DFT results

ThSc2 in Cmcm, No. 63 by DFT-r2SCAN → mean atomic volume 27 Å³ per atom
spinel cadmium dichromium tetraoxide by DFT-HSE06 → calculated Eg^dir 4.32 eV, calculated band gap in the presence of spin-orbit coupling 4.06 eV
Al2SnTe in I-42d, No. 122 by r2SCAN+rVV10 → density 4.15 g/cm3, energy relative to the most stable decomposition products 84 meV per atom, atomization energy per atom 3.49 eV per atom
copper barium tin sulfide in P3_121, No. 152, (0001)-oriented surface by r2SCAN+rVV10 (remark: may be polar) → E_surf 0.8 J/m^2
V3W3Si2 in R32 by DFT-r2SCAN → heat of formation -0.4 eV per atom
FeSi4P4 in P1, No. 1 by DFT-r2SCAN → density 3.39 g/cm3, energy relative to the most stable decomposition products -24 meV per atom, atomization energy per atom 4.36 eV per atom
MgGa2SiN4 in I-42m, No. 121 by DFT-r2SCAN → bulk modulus B0 194 GPa
Sr2Ca2In2N in I4_1/amd, No. 141 by DFT-r2SCAN → magnetic moment per atom 0.0 μ_B/atom
CsCl-type YAg by DFT-HSE06 → calculated Eg 0.0 eV [experiment: band gap = 0 eV (B2 (CsCl type), a metal, no gap)]
InSb4Te7 in P-3m1 by r2SCAN+rVV10 → bulk modulus B0 33 GPa
cubic perovskite strontium metagermanate, (211)-oriented surface by DD-RSH-CAM, as a correction to r2SCAN → ionisation energy (DD-RSH-CAM) 8.33 eV, DD-RSH-CAM electron affinity 5.10 eV
Y2SbSe in R-3m, No. 166 by DFT-r2SCAN → heat of formation -1.7 eV per atom
LiCa4Ag3 in Pmm2, No. 25 by DFT-PBEsol → heat of formation -0.2 eV per atom
TiTaC2 in R-3m, No. 166, (10-14)-oriented surface by DFT-r2SCAN (remark: on (10−14), N next to Ta, H to C and Ta) → dissociation barrier of adsorbed NH3 (r2SCAN) 1.12 eV, dissociative adsorption barrier of gas-phase NH3 (r2SCAN) 0.27 eV, transition-state energy ETS for dissociative adsorption of NH3 (r²SCAN) 0.271 eV
NiCo3O8 in R-3m, No. 166 by r2SCAN+U+rVV10 → bulk modulus B0 82 GPa
double perovskite Ba2ScSbO6 by r2SCAN+rVV10 → shear modulus μ 104 GPa, modulus of elasticity 256 GPa